| Crystal | Symmetry | Case | Method | Remark | CBM effective mass [m₀] |
|---|---|---|---|---|---|
| MgIn2TiO6 | R3 | - | r2SCAN | - | 0.44 |
| Rb2PdF2I2 | Pmm2 | - | AM05 | - | 0.87 |
| CdSnO3 | R3c | - | HSE06 | - | 0.21 |
| LiGaSSe | I212121 | - | PBEsol | - | 0.28 |
| NaAuS2 | Pmmm | - | MGGAC | - | 0.33 |
| CsRbTl2Hg2S4 | P2 | - | r2SCAN+rVV10 | doubtful: it relaxed to a cell whose proportions differ from the given one's by over 8% | 0.39 |
| MgCr2SnO6 | R3 | - | r2SCAN | - | 1.64 |
| YInSe3 | P3m1 | - | rev-vdW-DF2 | - | 0.18 |
| Cd2Zn3STe4 | R3m | - | r2SCAN+rVV10 | - | 0.13 |
| AuAlS2 | R-3m | - | SG4 | - | 0.29 |
| AlB2N2P | I-4m2 | - | r2SCAN | - | 0.35 |
| Sr3PN | Cm | - | r2SCAN+D4 | - | 0.28 |
| Ca2SiGeO6 | Pmc21 | - | MS0 | - | 0.47 |
| Zn3Al3Sb2AsSe3 | Cm | - | r2SCAN | - | 0.14 |
| LiNbOsPb | F-43m | - | MS2 | - | 0.44 |
| Rb2MgSiSe4 | I-42m | - | TASK | - | 0.76 |
| Ca3Zn5O8 | P3m1 | - | SOGGA | - | 0.26 |
| CsRbK2Au2P2 | Pm | - | PBEsol+D3(BJ) | - | 0.25 |
| LiScAuGa | F-43m | - | r2SCAN | - | 0.89 |
| LiNa2BiBr6 | R3 | - | TASK | doubtful | 2.05 |
| RbNaCdTe2 | I-4m2 | - | PBEsol | - | 0.14 |
| Li6AsP | P-3m1 | 2/2 superlattice | r2SCAN | - | 0.30 |
| MgBeGeSiAs4 | I-4 | - | r2SCAN | - | 0.32 |
| SnSiO4 | P2/c | - | r2SCAN | - | 0.31 |